First-principles data

Compound; Symmetry; System; Theory; Result
K2NiO2; I4/mmm; temperature: 300; r²SCAN+U; "Γ_4ph/Γ_total of heat-carrying phonons at 300 K (r2SCAN+U, BTE) 20.0 %; r2SCAN+U BTE phonon MFP at 50% thermal conductivity accumulation at 300 K 11.5 nm"
CuPtO2; Pmna; temperature: 300; r²SCAN+U; "Γ_4ph/Γ_total of heat-carrying phonons at 300 K (r2SCAN+U, BTE) 13.9 %; r2SCAN+U BTE phonon MFP at 50% thermal conductivity accumulation at 300 K 194.7 nm; enhancement of lattice thermal conductivity by isotopic purification at 300 K (r2SCAN+U) 2.3 %"
V2W3O14; P2/c; -; r²SCAN+U; Γ_4ph/Γ_total of heat-carrying phonons at 300 K (r2SCAN+U, BTE) 8.7 %
NiMn(CO3)2; R-3; temperature: 300; r²SCAN+U; "Γ_4ph/Γ_total of heat-carrying phonons at 300 K (r2SCAN+U, BTE) 7.0 %; r2SCAN+U BTE phonon MFP at 50% thermal conductivity accumulation at 300 K 21.9 nm"
Al3CrO6; R3; temperature: 300, grain: 20; r²SCAN+U; "Γ_4ph/Γ_total of heat-carrying phonons at 300 K (r2SCAN+U, BTE) 2.3 %; r2SCAN+U BTE phonon MFP at 50% thermal conductivity accumulation at 300 K 66.5 nm"
Ni2MnO4; Cmmm; temperature: 300; r²SCAN+U; "Γ_4ph/Γ_total of heat-carrying phonons at 300 K (r2SCAN+U, BTE) 4.2 %; r2SCAN+U BTE phonon MFP at 50% thermal conductivity accumulation at 300 K 47.1 nm"
CuCrO2 (cuprous chromite); R-3m; temperature: 300; r²SCAN+U; "Γ_4ph/Γ_total of heat-carrying phonons at 300 K (r2SCAN+U, BTE) 16.7 %; r2SCAN+U BTE phonon MFP at 50% thermal conductivity accumulation at 300 K 119.0 nm"
MgNi2O4; P2/m; temperature: 300; r²SCAN+U; "Γ_4ph/Γ_total of heat-carrying phonons at 300 K (r2SCAN+U, BTE) 3.2 %; r2SCAN+U BTE phonon MFP at 50% thermal conductivity accumulation at 300 K 43.0 nm; enhancement of lattice thermal conductivity by isotopic purification at 300 K (r2SCAN+U) 4.5 %"
MgNiO2; R-3m; temperature: 300; r²SCAN+U; "Γ_4ph/Γ_total of heat-carrying phonons at 300 K (r2SCAN+U, BTE) 6.1 %; r2SCAN+U BTE phonon MFP at 50% thermal conductivity accumulation at 300 K 43.9 nm; enhancement of lattice thermal conductivity by isotopic purification at 300 K (r2SCAN+U) 6.1 %"
Zn2Ni2PdPtO8; P2221; temperature: 300, grain: 50; r²SCAN+U; "Γ_4ph/Γ_total of heat-carrying phonons at 300 K (r2SCAN+U, BTE) 3.9 %; r2SCAN+U BTE phonon MFP at 50% thermal conductivity accumulation at 300 K 255.5 nm; fraction of bulk lattice thermal conductivity retained at a grain size of 50 nm (300 K, r2SCAN+U) 22 %"
Ni2TaBO6; Pnma; temperature: 300; r²SCAN+U; "Γ_4ph/Γ_total of heat-carrying phonons at 300 K (r2SCAN+U, BTE) 3.1 %; r2SCAN+U BTE phonon MFP at 50% thermal conductivity accumulation at 300 K 82.7 nm"
ZnNiGe2O6; R3; temperature: 300; r²SCAN+U; "Γ_4ph/Γ_total of heat-carrying phonons at 300 K (r2SCAN+U, BTE) 6.7 %; r2SCAN+U BTE phonon MFP at 50% thermal conductivity accumulation at 300 K 75.5 nm; enhancement of lattice thermal conductivity by isotopic purification at 300 K (r2SCAN+U) 2.0 %"
monoclinic cupric oxide; -; temperature: 300; r²SCAN+U; "Γ_4ph/Γ_total of heat-carrying phonons at 300 K (r2SCAN+U, BTE) 7.8 %; r2SCAN+U BTE phonon MFP at 50% thermal conductivity accumulation at 300 K 80.5 nm; enhancement of lattice thermal conductivity by isotopic purification at 300 K (r2SCAN+U) 3.9 %"
Ti4V2O11; P-1; temperature: 300; r²SCAN+U; "Γ_4ph/Γ_total of heat-carrying phonons at 300 K (r2SCAN+U, BTE) 7.5 %; r2SCAN+U BTE phonon MFP at 50% thermal conductivity accumulation at 300 K 26.1 nm"
Rb2Ni3SbO8; P-1; temperature: 300; r²SCAN+U; "Γ_4ph/Γ_total of heat-carrying phonons at 300 K (r2SCAN+U, BTE) 6.0 %; r2SCAN+U BTE phonon MFP at 50% thermal conductivity accumulation at 300 K 12.7 nm"
CrWO4; Cmmm; temperature: 300; r²SCAN+U; "Γ_4ph/Γ_total of heat-carrying phonons at 300 K (r2SCAN+U, BTE) 2.8 %; r2SCAN+U BTE phonon MFP at 50% thermal conductivity accumulation at 300 K 70.9 nm"
ZnNiMnF6; P42nm; temperature: 300; r²SCAN+U; "Γ_4ph/Γ_total of heat-carrying phonons at 300 K (r2SCAN+U, BTE) 10.7 %; r2SCAN+U BTE phonon MFP at 50% thermal conductivity accumulation at 300 K 17.3 nm"